Computed values

formula, system, method, remark, normal stress (at 23.25% strain) [GPa], normal stress (at 24% strain) [GPa]
fcc Cu Σ5(310)[001] STGB (Ta on a host site at the boundary), "one tantalum atom for every 0.20 nm² of grain boundary, elongated normal to it at 0 K with transverse dimensions constrained, 40-site bicrystal of least width 3.6 Å, boundaries separated by 12 Å, strain based on the clean bicrystal's length, positive values tensile", RPBE, not fully relaxed, 11.3, 11.6